Simulation summary

According to r2SCAN+rVV10//rev-vdW-DF2, the reaction N(CH3)2* → CH3NCH2* + H* on Ru(0001) (remark: not checked against measurements) has a reaction energy (each species adsorbed separately) of -0.37 eV.
At the rev-vdW-DF2//r2SCAN+rVV10 level, the reaction [C2H5S]* + MoCl5 → Cl* + [C2H5S]MoCl4 at a full inhibitor layer of ethanethiol (bound by EtSH → C2H5S* + ½ H2; 5.9 per nm²) on bare molybdenum(110) (in-plane cell area 1.54 nm²) (remark: not checked against measurements) shows a reaction energy (from the separated reactants to the separated products) of -0.06 eV.